Simulation summary

crystal; symmetry; system; functional; remark; result
LiCl·H2O; Cmcm; chlorine-on-oxygen antisite defect (Cl_O), in the growth that favours it most; r2SCAN with HSE06 band edges; -; "defect formation energy ΔH_D,q (q = +1, E_F = E_V) -0.31 eV; defect formation energy ΔH_D,q (q = -1, E_F = E_V) 6.38 eV"
zinc-blende GeSi; F-43m; Zr on Ge's site, in the growth that favours it most; r2SCAN with HSE06 band edges; -; "defect formation energy ΔH_D,q (q = +2, E_F = E_V) 4.50 eV; defect formation energy ΔH_D,q (q = 0, E_F = E_V) 4.00 eV; defect formation energy ΔH_D,q (q = -1, E_F = E_V) 5.49 eV; defect formation energy ΔH_D,q (q = -2, E_F = E_V) 6.69 eV; defect formation energy ΔH_D,q (q = -3, E_F = E_V) 8.08 eV"
ZrO2; P42/nmc; neutral Zr vacancy, Zr-rich; r²SCAN; -; formation enthalpy 15.1 eV
(010)-oriented SrIrO4 surface; C2/c; SrO2 termination above Ir, from the bulk band edges; r²SCAN; -; VBM depth below vacuum 4.3 eV
BaLaAuSeS2; Cmcm; magnesium-on-lanthanum substitution (Mg_La), in the growth that favours it most; r2SCAN+rVV10 with HSE06 band edges; -; "defect formation energy ΔH_D,q (q = +1, E_F = E_V) 1.33 eV; defect formation energy ΔH_D,q (q = 0, E_F = E_V) 1.59 eV; defect formation energy ΔH_D,q (q = -1, E_F = E_V) 1.87 eV"
A15 Nb3Ir; -; niobium vacancy diffusion, path: the easiest; r2SCAN on a learned potential's paths; -; migration energy barrier 0.85 eV
h-BN; P6_3/mmc; beryllium-nitrogen pair (Be_B–N_B); r²SCAN; -; "association energy for (Be_B-N_B)[+] from Be_B[0] + N_B[+] (positive if bound) 2.18 eV; association energy for (Be_B-N_B)[0] from Be_B[-] + N_B[+] (positive if bound) 1.50 eV; association energy for (Be_B-N_B)[-] from Be_B[-] + N_B[0] (positive if bound) 0.24 eV"
Be2Ge2AsP3; C2; beryllium-on-germanium antisite defect (Be_Ge); r2SCAN with HSE06 band edges; further charges may be stable; "(0/-) defect level above the top of the valence band 0.04 eV; (0/-) defect level below the bottom of the conduction band 1.45 eV; (-/2-) defect level above the top of the valence band 0.14 eV; (-/2-) defect level below the bottom of the conduction band 1.34 eV"